DFT results

HSE06-D3(BJ) on r2SCAN+rVV10 geometries gives a bilayer of GaSe-type GaInS2 (S-In-Ga-S from the bottom) on GaSe-type GaInS2 (S-Ga-In-S from the bottom) midway between AbbA BccB and AbbA CaaC stacking (registry given bottom first, anions in caps) (remark: not checked against measurements; sensitive to the layer spacing, which this method didn't relax) a relative energy with respect to AbbA BccB stacking of 21.84 meV per unit cell.
HSE06-D3(BJ) on r2SCAN+rVV10 geometries predicts that a parallel bilayer of GaSe-type InTe midway between AbbA BccB and AbbA CaaC stacking (registry given bottom first, anions in caps) (remark: not checked against measurements; sensitive to the layer spacing, which this method didn't relax) has a relative energy with respect to AbbA BccB stacking of 40.01 meV per unit cell.